B3LYP-D4/C-PCM with no outer waters gives [Mn(C2H6O7P2)(H2O)4](aq) (octahedral, sextet, ligand bound by 2 phosphoryl O, protonated at alcohol O and phosphoryl O ×2; ligand, in any protonation state: 1-hydroxyethane-1,1-diphosphonate) a shortest bond length from Mn to the ligand's phosphoryl O of 2.167 Å, a longest bond length from Mn to the ligand's phosphoryl O of 2.181 Å, a length of the shortest Mn–OH₂ bond of 2.220 Å and a maximum Mn–O distance to coordinated water of 2.245 Å. HISS + transition-state theory with a kT/h prefactor predicts that Si dangling bond back-bonded to two N and one O near the Si2N2O/Si(001) interface (3.5 Å into the amorphous Si2N2O from interface 1, total charge 0, reaction: Si• + HCl → Si-Cl + H) (remark: one path at one site in one model; an end point may not be fully relaxed; more than one step, with one saddle converged; the products have a lower arrangement; not checked against measurements) has a log10 of the backward rate constant in s⁻¹, including ZPE correction, at 125 °C of 10.7 and a log10 of the backward rate constant in s⁻¹, including ZPE correction, at 400 °C of 11.8. CCSD(T)//ωB97X-D3(BJ) predicts that the gas-phase dissociative ionization e⁻ + AsMe2(NHMe) → AsMe(NHMe) + CH3⁺ + 2 e⁻ (remark: not checked against measurements) has a thermochemical threshold E_th(0 K) of 12.43 eV. scalar-relativistic MP2 predicts that a single gas-phase pair of neutral O and Na atoms (classical trajectories on the repulsive branch of the lowest potential curve found, at the stated c.m. energy) (remark: not checked against measurements; less sure, as one determinant describes the pair poorly) has a transport cross section at 100 eV of 1.66 Å², a transport cross section at 300 eV of 0.869 Å², a transport cross section at 1000 eV of 0.380 Å² and a transport cross section at 3000 eV of 0.140 Å². ωB97M-V//ωB97X-D3(BJ) gives the gas-phase dissociative ionization e⁻ + PhNHMe → C7H8N⁺ (SMILES C[N]c1ccccc1) + H + 2 e⁻ (parent molecule: N-methylaniline) a thermochemical threshold E_th(0 K) of 11.38 eV. ωB97M-V/SMD//B3LYP-D4 with no outer waters and a literature proton hydration energy gives the ligand exchange [Hf(SO4)(OH)2(H2O)3] + HSO4⁻ + H⁺ → [Hf(SO4)2(H2O)4] + H2O in water (ligand, in any protonation state: sulfate) (remark: not checked against measurements, and ωB97M-V/SMD's mean absolute error on binding constants is 8.1 log units) a log_10 K (25 °C) of 6.0 and a standard Gibbs free energy of reaction at 25 °C of -34.3 kJ/mol. ωB97X-D3(BJ) gives the transition state of the gas-phase reaction Ru(tmm)(CO)2 + Si(OH)(CH3)(OSiH3)2 → RuH(OSi(CH3)(OSiH3)2)(tmm)(CO)2 (triplet path; second reactant: a molecular model of a silanol beside a methyl; surface modeled: a low-k organosilicate; tmm: trimethylenemethane) a distance between the H and O atoms of the bond being broken of 1.46 Å, a Mayer bond order of the breaking H–O bond of 0.25, a forming Ru–H bond length of 1.65 Å, a MBO of the forming Ru–H bond of 0.61, a forming Ru–O bond length of 2.13 Å and a MBO of the forming Ru–O bond of 0.36. rev-vdW-DF2 gives MoOCl2 adsorbed on Mo/N-terminated β-Mo2N(001) (remark: some starts fell apart, so it may be short-lived) a shortest Mo_ads–Mo_surf distance of 2.53 Å, a smallest bond length between Cl of the adsorbate and Mo of the surface of 2.44 Å, a smallest bond length between O of the adsorbate and Mo of the surface of 2.01 Å, a maximum Mo-Cl bond length within the adsorbate of 2.69 Å and a Mo–O bond length in the adsorbate of 1.82 Å. DFT-r2SCAN gives an O atom (bonded to 1 Ga and 2 Zn; 3.53 Å from the defect) at an O vacancy holding one H (charge -1; as H on metal; the missing O was bonded to 1 In, 1 Ga and 2 Zn; nearest metals Ga at 1.9 Å, In at 2.2 Å, Zn at 2.2 Å, Zn at 2.7 Å and Zn at 3.6 Å) in a-InGaZnO4 cooled at a rate of 270 × 10¹² K/s (remark: such values missed their lab check; a learned potential made the glass; it may ionize in a larger cell; metals trap two of the electrons, and in HSE06 such forms are almost never as stable as charge +1) a ¹⁷O NMR quadrupolar coupling parameter C_Q of 4.99 MHz and an electric-field-gradient (EFG) asymmetry η of 0.74. DFT-HSE06 predicts that a defect pair of a substitutional Al impurity at the Ga site and a Ga monovacancy (Al_Ga–V_Ga) in beta-gallium(III) oxide [C2/m, monoclinic] (charge -1, spin 1, on the Ga site with 4 O at a mean 1.84 Å and the Ga site with 4 O at a mean 1.84 Å, about C2h symmetry, nucleus: Ga with 4 O at 1.82 to 1.86 Å, 4.28 Å from the atom with the most spin, mean of 2 alike) (remark: the isotropic part lacks core polarization) has a gallium-69 hyperfine parameter along the principal axis of weakest coupling of -1.62 MHz, an intermediate-magnitude principal value of the ⁶⁹Ga hyperfine tensor of -2.13 MHz and a principal value of A(⁶⁹Ga) with the greatest magnitude of -2.22 MHz. DFT-r2SCAN gives rhombohedral InGaZnO4 (R3m) with Ti substituting for 25% of the In (3.1×10²¹ dopants per cm³) (layered Ga/Zn ordering, periodically repeated neutral impurities, r2SCAN lattice of the pure host crystal, spin-orbit coupling not included) (remark: not checked against measurements; dopant states pin the Fermi level, so the carrier count is an estimate) a mean energy of the lowest majority-spin Ti d level in the conduction band (above the valence band edge) of 2.66 eV, a bottom of the lowest majority-spin Ti d level in the conduction band (above the valence band edge) of 2.30 eV, a top of the lowest majority-spin Ti d level in the conduction band (above the valence band edge) of 2.73 eV, a degree of filling of the lowest majority-spin titanium d impurity level in the conduction band of 80 % and a share on Ti of the lowest majority-spin Ti d level in the conduction band of 84 %. transition-state theory on HSE06-D3(BJ)//r2SCAN+rVV10 predicts that the etch step (*CH2)(*O)2SiF + HF(g) → (*CH2)(*O)SiF2 + *OH (HF breaking the Si-O back bond; CH2 in place of one of the site's O neighbours) on (101) surface of α-cristobalite SiO2 with a single-silanol density of 4.9 nm⁻² (lateral cell size: 1.63 nm²) (remark: r2SCAN+rVV10 missed its lab check on barriers) has a log10 of the reaction rate per free site in s⁻¹ from the gas phase at 1 Torr and 250 °C of -7.6, a log10 of the reaction rate per free site in s⁻¹ from the gas phase at 1 Torr and 600 °C of -3.5, a base-10 logarithm of the first-order rate constant in s⁻¹ for reaction of the adsorbed reactant at 25 °C of -15.8, a base-10 logarithm of the first-order rate constant in s⁻¹ for reaction of the adsorbed reactant at 250 °C of -3.6 and a base-10 logarithm of the first-order rate constant in s⁻¹ for reaction of the adsorbed reactant at 600 °C of 2.9. B3LYP-D4/C-PCM predicts that the sixth transition state in the aqueous cleavage of the Si-N bond of Si(NH2)3-NHSi(NH2)3 (a cluster model of silicon nitride) by HF with H3O⁺ (3 further explicit waters, etchant at 1 mol/L, its parts already together, associative path; at this point: H transfer) has a r(Si–N_leaving) of 1.890 Å and an imaginary frequency (absolute value) of 871 cm⁻¹. r2SCAN+rVV10 gives tetrakis(dimethylamido)hafnium adsorbed on a full inhibitor layer of trimethoxy(propyl)silane (bound by Si(nPr)(OMe)3 → SiC5H13O2* + CH3O*; 1.7 per nm²) on clean (100) surface of TiN (1.78 nm² periodic slab model) (remark: its electronic state is in doubt) an interatomic distance of the closest molecule–inhibitor hydrogen–hydrogen pair of 2.07 Å, a height of the precursor Hf atom above the topmost heavy atom of the undisturbed layer of 2.3 Å and a total Bader charge of the adsorbed molecule of 0.01 e. LAK on r2SCAN geometries gives a Ga atom (neighbours O at 1.81, 1.85, 1.89 and 1.92 Å; nearest metal Ga at 3.08 Å; 2.67 Å from the defect) at interstitial H (charge +1; as a hydroxyl; nearest metals Ga at 2.5 Å, Ga at 2.6 Å, In at 2.7 Å, Ga at 2.7 Å and In at 2.9 Å) in amorphous In-Ga mixed oxide with a molar In-to-Ga ratio of 1:2 (remark: such values missed their lab check; a learned potential made the glass; includes a lasting rearrangement of the glass) a nuclear quadrupole coupling constant C_Q of ⁷¹Ga of 15.1 MHz and an electric-field-gradient (EFG) asymmetry η of 0.51. ωB97X-D3(BJ) predicts that the pre-reaction complex for the gas-phase abstraction reaction AlF3 + CH3 → AlF2 + CH3F (doublet state) has an Al–F distance (bond broken in the reaction) of 1.65 Å, a MBO of the Al–F bond that breaks in the reaction of 1.10, a C–F distance (bond formed in the reaction) of 3.02 Å and a carbon-fluorine bond order from Mayer analysis for the bond that the reaction forms of 0.00. B2GP-PLYP-D3(BJ)//ωB97X-D3(BJ) predicts that the gas-phase ion-pair formation e⁻ + SnCl2(NCMe) → SnCl(NCMe)⁺ + Cl⁻ + e⁻ (NCMe: acetonitrile) (remark: not checked against measurements) has a thermochemical threshold E_th(0 K) of 6.39 eV. r2SCAN on HSE06 geometries predicts that a defect pair of H at an interstitial site and a N interstitial (H_i–N_i) in gallium nitride (charge +1, spin 1/2, about C1 symmetry, nucleus: H with 1 N at 1.03 Å, part of the defect, 1.92 Å from the atom with the most spin) has a ¹H isotropic hyperfine coupling constant of -15.2 MHz, a T(¹H) (A∥ = A_iso + 2T) of 8.65 MHz and an atomic spin population (Voronoi partitioning) of 0.012 electrons. CCSD(T)//ωB97X-D3(BJ) predicts that the reaction CuCl(CO)(g) + e⁻ → CuCl⁻(g) + CO⁺(g) + e⁻ (remark: not checked against measurements) has a thermochemical threshold E_th(0 K) of 14.56 eV. HSE06 (relaxed in HSE06) predicts that interstitial O in non-crystalline Ga-Zn oxide of metal ratio Ga:Zn = 5:1 (at a site where it relaxes in charge state 0 to a peroxide ion, with O–Ga bonds of 1.93 and 1.95 Å on one O and 2.02 and 2.04 Å on the other) (remark: a learned potential made the glass; not checked against measurements, and a related check on crystals missed; one site in one model; includes a lasting rearrangement of the glass) has an effective electron–electron correlation energy U of -0.57 eV. r2SCAN+rVV10 predicts that the reaction Si-H + HCl → Si-Cl + H2 of one molecule with one Si-H bond in hydrogenated amorphous SiC with 42 atomic percent hydrogen (simulated as Si40C44H60) (at one 1.49 Å bond picked for a low transition state and for a low product, with the attacked Si bonded to 1 H and 3 C, and the leaving H to 1 Si, before the molecule comes) (remark: the glass is a bond-switching model) has a Bader charge on the attacked Si atom of 2.74 e and a Bader charge on the leaving H atom of -0.67 e. r2SCAN+rVV10 gives the etch step *NbBr3 + *Br → NbBr4(g) (the Nb is an adatom, and takes Br from the terrace) on Br-covered Nb(110) (0.8 Br atoms per nm² on the terrace) (in-plane supercell area: 1.23 nm2) (remark: the saddle may be that of another motion) a Bader charge of the reacting Br atom at the transition state of -0.67 e. r2SCAN+rVV10 predicts that a shorted capacitor of polar (Pca21) Hf0.5Zr0.5O2 (001) between Ti-ended TiN(111) electrodes (8 cation planes thick, ordered alloy, at +2% biaxial strain, rock-salt TiN strained to fit the film, abrupt single-domain model, polarization counted from cubic fluorite) (remark: not checked against measurements; a band edge is near the Fermi level in r2SCAN+rVV10, so carriers may spill into the film) has an out-of-plane electric field E_film (negative if opposed to the polarization P) of -2.9 MV/cm. r2SCAN+rVV10 predicts that a substitutional C impurity at the Te site (C_Te) in alpha-molybdenum ditelluride has a no. of unpaired e⁻ (charge 0) of 0.0, a no. of unpaired e⁻ (charge -1) of 1 and an on-site magnetic moment of C in the -1 charge state, integrated over the PAW sphere of 0.12 μB.